DFT results

Task: estimate the DFT-PBE result for a sheet of Hf2ZrS2Se4.
Answer: VBM depth below vacuum 5.7 eV

Task: estimate the MACE-MPA-0 (machine-learned potential) result for monoclinic ordered CdW0.5Mo0.5O4 (P2) (-1.2% uniaxial strain along [001]).
Answer: atomic volume 13 Å³ per atom

Q: What does DFT-PBEsol give for rhombohedral VCo3Si4 (R3)?
A: The electronic DOS in a window of about ±0.2 eV centered on the Fermi energy is 0.911 states/eV per atom.

Task: estimate the PET-OMat-S (machine-learned potential) result for monoclinic Co3ZnF8 (P2/m) (-1.5% uniaxial strain along [010]).
Answer: atomic volume 12 Å³ per atom

Task: estimate the DFT (LDA) result for ceria (CeO2) (Fm-3m) (+1% biaxial strain in the (111) plane) (remark: doubtful).
Answer: effective mass of electrons 3.35 m_0

Q: What does DFT (r2SCAN) give for wolframite-type MgWO4 (P2/c) (-3% biaxial strain in the (010) plane, other dimensions held) (remark: doubtful)?
A: The harmonic mean of the directional hole effective masses is 1.491 m_0.

Task: estimate the HSE06@PBE result for trigonal PbSi3C4 (P3m1).
Answer: calculated lowest direct bandgap 1.943 eV

Task: estimate the DFT-PBEsol result for a sheet of BiSbTe3.
Answer: E_vac − E_CBM 4.4 eV

Task: estimate the DFT-PBE result for monoclinic CoCuAl (Pm).
Answer: shortest Al–X distance (X in the first shell) 2.350 Å and longest Al–neighbour distance in the first coordination sphere 2.845 Å

Q: What does DFT-PBEsol give for a two-dimensional structure of BiSbI6?
A: The VBM depth below vacuum is 6.2 eV.

Task: estimate the DFT-PBE result for hexagonal Be2YN2Cl (P-6m2) (-1.6% biaxial strain in the (0001) plane).
Answer: atomic volume 12 Å³ per atom

Task: estimate the DFT-PBE result for trigonal ordered In0.5Al0.5Sb (P3m1).
Answer: E_f -0.1 eV per atom

Q: What does PBE0@PBE give for trigonal ordered Ge1.5Si1.5N4 (P31c) (+3% biaxial strain in the (0001) plane, other dimensions held)?
A: The calculated bandgap is 5.0 eV.

Task: estimate the DFT-PBEsol result for cubic CdMgAuSn (F-43m).
Answer: E_f -0.1 eV per atom

Task: estimate the r2SCANh result for trigonal ordered In0.5Ga0.5As (P3m1) (-0.5% biaxial strain in the (0001) plane).
Answer: calculated lowest direct bandgap 0.304 eV
Experiment gives unstrained In0.5Ga0.5As (alloy, F-43m) a band gap of 0.81 eV.

Q: What does GFN1-xTB (tight binding) give for trigonal ordered Si0.1875Ge0.8125 (P3m1)?
A: The atomic volume is 24 Å³ per atom.